Computed values

a single molybdenum solute atom on a substitutional site 2.2 Å below the (0001) surface of titanium was studied in BEEF-vdW on rescaled rev-vdW-DF2 geometries (remark: the same calculation in rev-vdW-DF2 missed its lab check on pure metals; magnetic, but relaxed without spin; reference state: run without spin, though it may be magnetic), where its E_segr from a like site at 4.5 Å depth to this site (negative if exothermic) equals -0.05 eV.
Calcium on the ruthenium sublattice at the γ_us configuration for (0001) slip by 1/3[11̄00] in Ru [P6₃/mmc, hexagonal] was studied in PBEsol on r2SCAN geometries (remark: not checked against measurements; the reference site may not be converged), where its ΔE_seg (site adjacent to the fault plane, nearest position, negative = segregation favored) equals -1.102 eV.
Within rev-vdW-DF2, substitutional Mg at the Co site 3.0 Å below the Co/Si-terminated CoSi(100) surface (remark: this method missed its lab check on pure metals) is found to have an E_segr from a like site at 4.3 Å depth to this site (negative if exothermic) of -0.41 eV.
Within r2SCAN+rVV10 on rescaled rev-vdW-DF2 geometries, I in place of one Si atom 1.5 Å below the Si-terminated IrSi(011) surface (axes b < a < c) (remark: the same calculation in rev-vdW-DF2 missed its lab check on pure metals; a whole plane shifted sideways, so it may depend on the slab's size; metastable, as the impurity lies over 1 eV lower away from the site; reference state: a whole plane shifted sideways, so it may depend on the slab's size) is found to have an E_segr from a like site at 4.5 Å depth to this site (negative if exothermic) of 0.15 eV.
Cr_Al at the (111) intrinsic stacking fault in Al [Fm3̄m, cubic] was studied in r2SCAN (remark: not checked against measurements; the reference site may not be converged), where its ΔE_seg (site adjacent to the fault plane, nearest position, negative = segregation favored) equals 0.019 eV and its ΔE_seg (most favorable site near the fault, negative = segregation favored) equals -0.015 eV.
Interstitial Fe at the coherent twin boundary on (111) in Si [Fd-3m] (charge 0) was studied in HSE06 on r2SCAN geometries (remark: not checked against measurements), where its ΔE_seg, most favourable site in the fault, negative values favouring segregation equals 0.080 eV.
Substitutional Ga on the Ge site at the (111) extrinsic stacking fault in Ge [Fd3̄m, cubic] (net charge -1 e) was studied in r2SCAN (VASP) (remark: not checked against measurements), where its ΔE_seg (site adjacent to the fault plane, nearest position, negative = segregation favored) equals 0.018 eV and its ΔE_seg (most favorable site near the fault, negative = segregation favored) equals 0.012 eV.
Within BEEF-vdW on rescaled rev-vdW-DF2 geometries, C substituting for one Ti atom at a depth of 1.8 Å in Si-terminated C54 TiSi₂(111) (a < b < c setting, C relaxes off-site) (remark: the same calculation in rev-vdW-DF2 missed its lab check on pure metals; the clean surface is partly reconstructed; reference state: metastable, as a structure with a displaced host atom lies lower) is found to have an E_segr from a like site at 4.7 Å depth to this site (negative if exothermic) of -1.19 eV.
Y on Ga's site at the antiphase boundary on (110) in GaSb [F-43m] (charge 0) was studied in PBEsol on rescaled r2SCAN geometries (VASP) (remark: not checked against measurements), where its ΔE_seg (site adjacent to the fault plane, nearest position, negative = segregation favored) equals 0.546 eV and its ΔE_seg (most favorable site near the fault, negative = segregation favored) equals -0.060 eV.
Si substituting for N at the cation-centred (111) coherent twin boundary in TiN [Fm3̄m, cubic] was studied in RPBE on r2SCAN geometries (remark: not checked against measurements), where its ΔE_seg (site adjacent to the fault plane, nearest position, negative = segregation favored) equals -0.658 eV.
Within r2SCAN, Mn on Ir's site at the antiphase boundary on (110) in IrAl [Pm-3m] (with a shift of 1/2[1-11], after sliding sideways from the ideal structure) (remark: not checked against measurements; the reference site may not be converged; a structure wasn't relaxed in its final electronic state; the guest's magnetic state differs between sites) is found to have a ΔE_seg (site adjacent to the fault plane, nearest position, negative = segregation favored) of -0.139 eV.
Within PBEsol on r2SCAN geometries, Bi_Si at the (111) CTB in SiC [F4̄3m, cubic] (ortho-twin, in the +1 charge state) (remark: not checked against measurements) is found to have a dopant segregation energy at the site closest to the fault plane, taken from the side of the polar fault with the lower dopant energy, negative values meaning segregation is favored of 0.065 eV and a minimum segregation energy over sites near the planar fault, for the side of the polar fault on which the defect has the lower energy, negative if bound to the fault of 0.003 eV.
Y substituting for Ga at the (110) antiphase boundary in GaP [F4̄3m, cubic] (after a lateral shift from the ideal structure, charge state 0) was studied in HSE06 on r2SCAN geometries (VASP) (remark: not checked against measurements; the reference site may not be converged), where its ΔE_seg (site adjacent to the fault plane, nearest position, negative = segregation favored) equals 0.792 eV and its ΔE_seg (most favorable site near the fault, negative = segregation favored) equals -0.272 eV.
Si_P at the (111) CTB in InP [F4̄3m, cubic] (ortho-twin, in the -1 charge state) was studied in PBEsol on rescaled r2SCAN geometries (VASP) (remark: not checked against measurements; uncertain by about 0.005 eV from the potential step across the fault), where its dopant segregation energy at the site closest to the fault plane, taken from the side of the polar fault with the lower dopant energy, negative values meaning segregation is favored equals 0.023 eV and its minimum segregation energy over sites near the planar fault, for the side of the polar fault on which the defect has the lower energy, negative if bound to the fault equals 0.006 eV.
Within HSE06 on r2SCAN geometries (VASP), Ge_As at the (111) CTB in BAs [F4̄3m, cubic] (ortho-twin, in the -1 charge state) (remark: not checked against measurements; uncertain by about 0.005 eV from the potential step across the fault) is found to have a dopant segregation energy at the site closest to the fault plane, taken from the side of the polar fault with the lower dopant energy, negative values meaning segregation is favored of -0.020 eV.
Within BEEF-vdW on rescaled rev-vdW-DF2 geometries, substitutional O on one Si site 1.5 Å below the Si-terminated CoSi₂(111) surface (remark: the same calculation in rev-vdW-DF2 missed its lab check on pure metals; the thin clean slab is slightly more stable with its upper planes slid; metastable, as the impurity lies over 1 eV lower away from the site; reference state: in this small cell a structure with slid planes lies lower) is found to have an E_segr from a like site at 6.1 Å depth to this site (negative if exothermic) of 0.83 eV.
Within PBEsol on r2SCAN geometries, Pd_Mo at the (112) CTB in Mo [Im3̄m, cubic] (remark: not checked against measurements) is found to have a ΔE_seg (site adjacent to the fault plane, nearest position, negative = segregation favored) of -0.442 eV and a ΔE_seg (most favorable site near the fault, negative = segregation favored) of -0.529 eV.
Within r2SCAN, Ti substituting for Al at the (110) antiphase boundary in AlAs [F4̄3m, cubic] (after a lateral shift from the ideal structure, charge state +1) (remark: not checked against measurements) is found to have a ΔE_seg (site adjacent to the fault plane, nearest position, negative = segregation favored) of 0.365 eV and a ΔE_seg (most favorable site near the fault, negative = segregation favored) of -0.096 eV.
Within r2SCAN, Cd_W at the (112) CTB in W [Im3̄m, cubic] (remark: not checked against measurements) is found to have a ΔE_seg (site adjacent to the fault plane, nearest position, negative = segregation favored) of -0.171 eV and a ΔE_seg (most favorable site near the fault, negative = segregation favored) of -0.455 eV.
Within r2SCAN, interstitial H at the extrinsic stacking fault on (111) in Cu [Fm-3m] (remark: not checked against measurements) is found to have a ΔE_seg, most favourable site in the fault, negative values favouring segregation of -0.036 eV.
Within HSE06 on r2SCAN geometries, In_C at the (111) CTB in C [Fd3̄m, cubic] (q = 0, impurity together with the carrier it contributes, as at high dopant concentration) (remark: not checked against measurements) is found to have a ΔE_seg (site adjacent to the fault plane, nearest position, negative = segregation favored) of -0.486 eV.
Within PBEsol on r2SCAN geometries, Mo_Ta at the (112) CTB in Ta [Im3̄m, cubic] (with an in-plane translation away from the ideal structure) (remark: not checked against measurements) is found to have a ΔE_seg (site adjacent to the fault plane, nearest position, negative = segregation favored) of 0.216 eV and a ΔE_seg (most favorable site near the fault, negative = segregation favored) of 0.000 eV.
Within PBEsol on r2SCAN geometries, N substituting for O at a prismatic stacking fault (PSF) on (112̄0) in ZnO [P6₃mc, hexagonal] (1/2[11̄01] translation, in the -1 charge state) (remark: not checked against measurements) is found to have a ΔE_seg (site adjacent to the fault plane, nearest position, negative = segregation favored) of 0.176 eV and a ΔE_seg (most favorable site near the fault, negative = segregation favored) of -0.035 eV.
Within r2SCAN, Cd_Rh at the (111) intrinsic stacking fault in Rh [Fm3̄m, cubic] (remark: not checked against measurements) is found to have a ΔE_seg (site adjacent to the fault plane, nearest position, negative = segregation favored) of -0.148 eV.